DFT results

When Zn4P2BrCl [I-4] is calculated with PBE0-1/3, the alloy formation enthalpy from the I-42d parent compounds Zn2PBr and Zn2PCl is 2.751 meV atom⁻¹.